First-principles data

According to r2SCAN, Sr3Rh8B6 (space group Fmmm) has a phonon cutoff energy of 83 meV.
At the r2SCAN level, tetragonal ScNi₄As₂ (space group P4₂/mnm) shows a phonon cutoff energy of 39 meV.
According to PBEsol + spin-orbit coupling, Cr3Si-type Mo₃Os has a phonon cutoff energy of 36 meV.
According to r2SCAN, rhombohedral Nb₆Zn₇ (space group R-3m) has a phonon cutoff energy of 37 meV.
At the r2SCAN level, SrAg2Al5 (space group Immm) shows a phonon cutoff energy of 46 meV.
According to PBEsol + spin-orbit coupling, rhombohedral PdPt₂Sn₄ (space group R-3m) has a phonon cutoff energy of 25 meV.
According to PBEsol on HSE06 bands, electron carriers in cubic MgZn₇Se₈ (space group F-43m) has a phonon cutoff energy of 39 meV.
According to PBEsol + spin-orbit coupling, cubic Li₂AgSn (space group F-43m) has a phonon cutoff energy of 45 meV.
According to r2SCAN, tetragonal Sc₃MgZn₄ (space group I4/mmm) has a phonon cutoff energy of 33 meV.
At the r2SCAN level, tetragonal HfZrC₂ (space group P4/mmm) shows a phonon cutoff energy of 86 meV.
According to r2SCAN, SmPtSn (space group P-62m) has a phonon cutoff energy of 22 meV.
According to r2SCAN, orthorhombic V₅B₆ (space group Cmmm) has a phonon cutoff energy of 120 meV.
At the r2SCAN level, cubic PdAsSe (space group P2₁3) shows a phonon cutoff energy of 30 meV.
According to r2SCAN, tetragonal CaAu₄Cd₂ (space group I4/mmm) has a phonon cutoff energy of 25 meV.
At the PBEsol on HSE06 bands level, electrons in chalcopyrite MgSiAs2 (space group I-42d) shows a phonon cutoff energy of 51 meV.
At the PBEsol + spin-orbit coupling level, tetragonal Sc₄SbTe₃ (space group I4/mmm) shows a phonon cutoff energy of 28 meV.
At the PBEsol on HSE06 bands + spin-orbit coupling level, free holes in zincblende MgTe shows a phonon cutoff energy of 36 meV.
According to r2SCAN, orthorhombic BaNi₂P₄ has a phonon cutoff energy of 57 meV.
According to r2SCAN, hexagonal La₇Pd₃ (space group P6₃mc) has a phonon cutoff energy of 16 meV.
According to r2SCAN, cubic MgCu₂ (space group Fd-3m) has a phonon cutoff energy of 38 meV.
According to r2SCAN, tetragonal YCu₂Si₂ (space group I4/mmm) has a phonon cutoff energy of 56 meV.
According to r2SCAN, D023 HfAl₃ has a phonon cutoff energy of 46 meV.
At the r2SCAN level, hexagonal Zr₅Ga₃O (space group P6₃/mcm) shows a phonon cutoff energy of 49 meV.
At the r2SCAN level, Zr2Nb2Rh (space group I4/mmm) shows a phonon cutoff energy of 28 meV.